First-principles data

## RuLu6O12 [R-3, #148], neutral Li interstitial (Li(i)), 38-atom cell
HSE12s results
net spin magnetic moment per cell: 5 Bohr magnetons
largest local spin magnetic moment μ_spin: 2.016 Bohr magnetons

## CoLiC4O4 [P-43m, #215], B atom occupying a C lattice site (BC), 6.25% B
TASK results
net spin magnetic moment per cell: 1.045 Bohr magnetons
largest local spin magnetic moment μ_spin: 0.632 Bohr magnetons

## AlRuSrO6 [P312, #149], neutral Sr self-interstitial (Sr(i)), 27-atom cell
Hartree-Fock results
net spin magnetic moment per cell: 5 Bohr magnetons
largest local spin magnetic moment μ_spin: 2.275 Bohr magnetons

## BaSr2ZnF8 [P2/m], neutral Sr vacancy, 36-atom cell
DFT-r2SCAN results
net spin magnetic moment per cell: 2 Bohr magnetons
largest local spin magnetic moment μ_spin: 0.173 Bohr magnetons

## NaH2S2O4 [C2, #5], Br atom occupying a S lattice site (BrS) (3-fold site), 1 in 8
DFT-r2SCAN results
net spin magnetic moment per cell: 1 Bohr magnetons
largest local spin magnetic moment μ_spin: 0.322 Bohr magnetons

## Ni2PdCo3 [P-6m2, #187], neutral vacant Co site (VCo) (next to 6 Co, 3 Ni and 3 Pd), 54-atom cell
r2SCAN+rVV10 results
remark: doubtful
net spin magnetic moment per cell: 66.76 Bohr magnetons

## calcium stannate [R-3, #148], K atom occupying a Ca lattice site (KCa), 1 in 6
DFT-PBEsol results
net spin magnetic moment per cell: 1 Bohr magnetons
largest local spin magnetic moment μ_spin: 0.194 Bohr magnetons

## O1-nickel dioxide [P-3m1, #164], Mg atom occupying a Ni lattice site (MgNi), 1 in 9
r2SCAN+rVV10 results
net spin magnetic moment per cell: 2 Bohr magnetons
largest local spin magnetic moment μ_spin: 0.271 Bohr magnetons

## RhLi2K2O4 [C2/m, #12], Se atom occupying an O lattice site (SeO) (3-fold site), 1 in 16
DFT-PBEsol results
net spin magnetic moment per cell: 4 Bohr magnetons
largest local spin magnetic moment μ_spin: 0.569 Bohr magnetons

## fluorite neptunium dioxide, La atom occupying a Np lattice site (LaNp), 1 in 8
DFT-r2SCAN results
net spin magnetic moment per cell: 20 Bohr magnetons
largest local spin magnetic moment μ_spin: 2.596 Bohr magnetons

## H4MnPO5F [P-1, #2], neutral vacant O site (VO) (site 2 of 5), 24-atom cell
r2SCAN+rVV10 results
net spin magnetic moment per cell: 10 Bohr magnetons
largest local spin magnetic moment μ_spin: 4.367 Bohr magnetons

## LaCrP2O8 [P-3], Ge substituting for P, 1 in 6
WC results
net spin magnetic moment per cell: 8 Bohr magnetons
largest local spin magnetic moment μ_spin: 2.550 Bohr magnetons

## RhAgCaH6 [F-43m, #216], neutral vacant H site (VH), 72-atom cell
DFT-PBEsol results
remark: doubtful: the moment doesn't fit the electron count, so bands are partly filled on this k-mesh
net spin magnetic moment per cell: 0.556 Bohr magnetons
largest local spin magnetic moment μ_spin: 0.076 Bohr magnetons

## Ca2SrAs2 [P-3m1, #164], Bi atom occupying a Ca lattice site (BiCa), 1 in 12
DFT-PBEsol results
remark: doubtful: the moment doesn't fit the electron count, so bands are partly filled on this k-mesh
net spin magnetic moment per cell: 0.557 Bohr magnetons
largest local spin magnetic moment μ_spin: 0.080 Bohr magnetons

## delafossite copper aluminum oxide [R-3m, #166], Pd atom occupying an Al lattice site (PdAl), 1 in 13
vdW-DF2 results
net spin magnetic moment per cell: 1 Bohr magnetons
largest local spin magnetic moment μ_spin: 0.550 Bohr magnetons

## stannite CdCu2SiTe4 [I-42m, #121], Ti atom occupying a Cu lattice site (TiCu), 1 in 8
DFT-r2SCAN results
remark: doubtful: the moment doesn't fit the electron count, so bands are partly filled on this k-mesh
net spin magnetic moment per cell: 2.403 Bohr magnetons
largest local spin magnetic moment μ_spin: 1.579 Bohr magnetons

## Pb3TiSn2O9 [P3m1], neutral Pb vacancy (site 1 of 3), 30-atom cell
DFT-PBEsol results
remark: doubtful: the cell isn't fully relaxed
net spin magnetic moment per cell: 1.739 Bohr magnetons
largest local spin magnetic moment μ_spin: 0.128 Bohr magnetons

## Pd14MnMg [P4/mmm, #123], neutral vacant Pd site (VPd) (site 1 of 5), 32-atom cell
DFT-PBEsol results
remark: doubtful
net spin magnetic moment per cell: 11.23 Bohr magnetons

## GdAlO3 perovskite [Pnma], Dy substituting for Gd, 25% Dy
LDA+U results
net spin magnetic moment per cell: 26 Bohr magnetons
largest local spin magnetic moment μ_spin: 6.862 Bohr magnetons

## VY2PO8 [I-4m2, #119], Ge atom occupying a P lattice site (Ge(P)), 1 in 4
r2SCAN+D3(BJ) results
net spin magnetic moment per cell: 1 Bohr magnetons
largest local spin magnetic moment μ_spin: 0.151 Bohr magnetons

## rock-salt PbTe [Fm-3m], Mn substituting for Pb, 1 in 16
DFT-PBEsol results
net spin magnetic moment per cell: 5 Bohr magnetons
largest local spin magnetic moment μ_spin: 4.415 Bohr magnetons

## Ca6SeTe5 [C2/m, #12], Bi atom occupying a Te lattice site (BiTe) (site 1 of 3), 1 in 20
r2SCAN+D3(BJ) results
net spin magnetic moment per cell: 1 Bohr magnetons
largest local spin magnetic moment μ_spin: 0.453 Bohr magnetons

## X1-LSO, Ni atom occupying a Si lattice site (NiSi), 1 in 4
DFT-r2SCAN results
net spin magnetic moment per cell: 2 Bohr magnetons
largest local spin magnetic moment μ_spin: 1.220 Bohr magnetons

## Ca5MnSe6 [C2/m], Sb substituting for Se (site 2 of 2), 1 in 18
DFT (LDA) results
net spin magnetic moment per cell: 14 Bohr magnetons
largest local spin magnetic moment μ_spin: 4.740 Bohr magnetons